Task: estimate the r2SCAN result for an O atom (bonded to 1 Ga and 3 Zn; 3.05 Å from the defect) at an O vacancy holding two H (charge 0; as two H on metals; the missing O was bonded to 2 In, 1 Ga and 1 Zn; nearest metals Ga at 1.7 Å, Zn at 2.0 Å, In at 2.2 Å, In at 2.6 Å and Zn at 3.3 Å) in a-InGaZnO4 (cooling rate 3 K/ps) (remark: not checked against measurements; a learned potential made the glass; with the core hole its sign may differ).
Answer: initial-state O 1s binding-energy shift (relative to its element's mean in the defect-free film) 0.29 eV and initial-state O 1s binding-energy shift (relative to the same atom without the defect) 0.11 eV